At the r2SCAN level, Ga1 Nb4 Zn1 (P4/mcc) shows a real part of the dielectric function at 633 nm of 0.69 and an ε″(633 nm) of 26. At the r2SCAN level, Au1 In2 Y1 (Cmcm) shows a mean Y Bader volume of 17.4 Å3, a mean Au Bader volume of 27.1 Å3 and a mean In Bader volume of 23.5 Å3.